DFT results

In3GaO6 in R3, -1.6% biaxial strain in the (10-10) plane / CHGNet 0.3.0 (machine-learned potential) / E_strained − E_unstrained 3.517 meV atom⁻¹ / average in-plane stress (σ_xx + σ_yy)/2 (tensile > 0) -2.877 GPa
cobalt nickel silicide (Co2NiSi6) in I4/mmm, +0.8% (110) biaxial strain / PET-OMAD-S (machine-learned potential) / E_strained − E_unstrained 1.270 meV atom⁻¹ / average in-plane stress (σ_xx + σ_yy)/2 (tensile > 0) 2.041 GPa
intermetallic MnCoNi2 in Pmmm, ε_[001] = -0.5%, uniaxial / MEAM (force field) / E_strained − E_unstrained 0.175 meV atom⁻¹ / σ (uniaxial, tension positive) -1.000 GPa
tungsten molybdenum oxide (W2MoO9) in Cmmm, +1.2% (001) biaxial strain / PET-OMat-S (machine-learned potential) / E_strained − E_unstrained 5.812 meV atom⁻¹ / average in-plane stress (σ_xx + σ_yy)/2 (tensile > 0) 4.897 GPa
titanium niobium aluminum carbide (Ti3Nb3Al2C4) in P3m1, +1% (0001) biaxial strain / PET-OMAD-S (machine-learned potential) / E_strained − E_unstrained 2.574 meV atom⁻¹ / average in-plane stress (σ_xx + σ_yy)/2 (tensile > 0) 3.177 GPa
zinc mercury sulfide (ZnHgS2) in P-4m2, ε_[100] = +1.5%, uniaxial / DFT-PBEsol / E_strained − E_unstrained 0.901 meV atom⁻¹ / σ (uniaxial, tension positive) 0.964 GPa
Ru2RhPt in P3m1, -3.6% uniaxial strain along [1-100], other dimensions held / DFT-PBEsol / E_strained − E_unstrained 33.72 meV atom⁻¹ / σ (uniaxial, tension positive) -22.83 GPa
Cd4SSe2Te in P3m1, +1% biaxial strain in the (0001) plane, other dimensions held / Stillinger-Weber (force field) / E_strained − E_unstrained 2.074 meV atom⁻¹ / average in-plane stress (σ_xx + σ_yy)/2 (tensile > 0) 1.159 GPa